Calculated properties

## ordered GeSe0.25Te0.75 [Pm, no. 6]
evGW@r2SCAN results
remark: doubtful
photon energy at which the absorption coefficient reaches 10 μm⁻¹: 0.603 eV
reflectance at 589 nm: 69.70 %
RI at 589 nm: 3.748
k at 589 nm: 5.191
RI at 193 nm: 1.017
k at 193 nm: 2.094

## SrIn2P2 [R-3m]
hybrid DFT (HSE06) results
calculated largest energy gap near the Fermi level: 0.875 eV
calculated energy gap between occupied and unoccupied states: 0.875 eV

## Fe4Se3S3 [R32]
v2-sregTM results
magnetic moment per atom: 0.17 Bohr magnetons per atom

## Nb1 Ti1 V1 [P4/nmm, no. 129], (110) face, d_slab = 6.7 Å
r2SCAN+rVV10 results
surface energy γ: 2.43 J m⁻²

## As2 Cd1 In2 P2 Sn1 [Fmm2, no. 42]
DFT (r2SCAN) results
electron effective mass m*: 0.04 m_e

## Au3Te6BrCl2 [P1]
BEEF-vdW results
excess enthalpy over a mechanical mixture of Cm AuTe2Cl and Cm AuTe2Br: 1.005 meV atom⁻¹

## ScTaRuFe [F-43m]
DFT (r2SCAN) results
ΔH_f: -0.32 eV per atom

## L12 TiRh3, substitutional Pt on the Ti site, 1 in every 8 substituted
DFT (r2SCAN) results
density of states N(E) averaged over approximately E_F ± 0.4 eV: 0.838 states/eV per atom

## Ga7AlN5P3 [P3m1], O substituting for N (site 5 of 5), 1 in 15
vdW-DF2 results
density of states N(E) averaged over approximately E_F ± 0.4 eV: 0.069 states/eV per atom

## B4 Ti3 [Immm, no. 71], substitutional Fe on the Ti site (12-fold site), doped with 16.7% iron
hybrid DFT (HSE06) results
density of states N(E) averaged over approximately E_F ± 0.4 eV: 0.260 states/eV per atom
spin polarisation in the vicinity of the Fermi level: 1.26 %
total spin moment m_s of the cell: 3.571 Bohr magnetons
maximum site-projected spin moment: 3.362 Bohr magnetons

## C2 Y3 [P-3m1, no. 164]
hybrid DFT (HSE06) results
calculated bandgap: 0.00 eV

## KGeH3 [Pm], Sn substituting for Ge, 1 in 6
WC results
remark: doubtful: it includes the strain energy of another functional's geometry
substitutional energy: 0.36 eV

## Cl1 Hg1 Te1 [P-1, no. 2], isolated sheet, layer count 2
DFT (LDA) results
calculated minimum direct band gap: 0.939 eV

## C3 Hf1 Ta1 V1 [P3m1, no. 156], neutral Ta-on-vanadium antisite, cell size N_atoms = 24
hybrid DFT (HSE06) results
density of states N(E) averaged over approximately E_F ± 0.4 eV: 0.236 states/eV per atom

## ordered CdS0.875Se0.125 [Pmm2, no. 25], neutral native Cd interstitial, vs. pure elements, 32 atoms/cell
mBEEF results
remark: doubtful: it includes the strain energy of another functional's geometry
formation energy E_f: 3.21 eV

## calcium metagermanate [C2/c, no. 15], (001) face, d_slab = 5.4 Å
DFT (LDA) results
conduction band minimum below the vacuum level: 3.10 eV

## O1 Si1 Y1 [R-3m, no. 166]
hybrid DFT (HSE06) results
calculated largest energy gap near the Fermi level: 1.149 eV
calculated energy gap between occupied and unoccupied states: 1.149 eV

## B1 Rh6 Sc2 [Fm-3m, no. 225], neutral Sc vacancy, vs. pure elements, 36 atoms/cell
hybrid DFT (HSE06) results
remark: doubtful: it includes the strain energy of another functional's geometry
formation energy E_f: 6.45 eV

## B1 Cl2 Cs1 O3 Zn2 [R32, no. 155]
SevenNet-l3i5 (machine-learned potential) results
ΔH_f: -1.87 eV per atom

## In1 Nb1 Zr2 [P4/mmm, no. 123], (110) face, d_slab = 7.5 Å
HSE12s+SOC results
density of states N(E) averaged over approximately E_F ± 0.2 eV: 1.021 states/eV per atom

## Ag1 Ba1 Mg1 [I4/mmm, no. 139], (100) face, d_slab = 4.7 Å
DFT (r2SCAN) results
surface energy γ: 0.53 J m⁻²

## I6 Ru1 Zr1 [P31m, no. 157]
r2SCAN+rVV10 results
unit-cell parameter a: 7.157 angstrom
unit-cell parameter c: 6.490 angstrom

## MgGaNO [Pca21]
hybrid DFT (HSE06) results
calculated minimum direct band gap: 3.437 eV

## Ni1 Pt8 [I4/mmm, no. 139], (001) face, d_slab = 5.8 Å
PBEsol+DMFT results
largest paramagnetic-state d-shell local moment at long times: 0.590 Bohr magnetons
max. d-shell μ_inst: 1.071 Bohr magnetons
m*/m_band: 1.227

## Cr2 Mn1 V1 [I4/mmm, no. 139], (100) face, d_slab = 8.0 Å
DFT-PBEsol results
average nearest-neighbour interatomic distance: 2.366 angstrom
height difference between the highest and lowest nuclei in the film: 6.067 angstrom
min. internuclear distance: 2.306 angstrom

## SrMgGaGe2 [I-4m2], (100) surface, 4.3 Å film
HSE12s results
density of states N(E) averaged over approximately E_F ± 0.2 eV: 0.757 states/eV per atom

## β-silylpotassium, substitutional Ge on the Si site, 1 in every 8 substituted
hybrid DFT (HSE06) results
substitutional energy: 0.05 eV

## Ge1 La1 N1 Ni1 [P4/nmm, no. 129], (100) face, d_slab = 3.8 Å
PBEsol+DMFT results
largest paramagnetic-state d-shell local moment at long times: 0.039 Bohr magnetons
max. d-shell μ_inst: 0.974 Bohr magnetons
m*/m_band: 1.124

## Fe5 Pt1 [R-3m, no. 166]
EAM (force field) results
remark: not the ground state
G_VRH: 23.92 GPa
aggregate Young's modulus Y (VRH): 67.63 GPa
stiffness matrix element C11: 165.5 GPa
stiffness matrix element C12: 115.7 GPa
stiffness matrix element C13: 111.9 GPa
stiffness matrix element C33: 163.3 GPa

## Ba2 Sb4 Sn2 Sr1 [C2/m, no. 12], (010) face, d_slab = 10.7 Å
DFT (r2SCAN) results
conduction band minimum below the vacuum level: 3.09 eV

## HfSn2S6, Ga substituting for Sn in a sheet, 1 in 8
DFT-PBEsol results
workfunction: 6.79 eV

## YSc2Rh3 [P4/mmm], Au substituting for Rh (13-fold site), 1 in 12
DFT-PBEsol results
density of states N(E) averaged over approximately E_F ± 0.4 eV: 0.498 states/eV per atom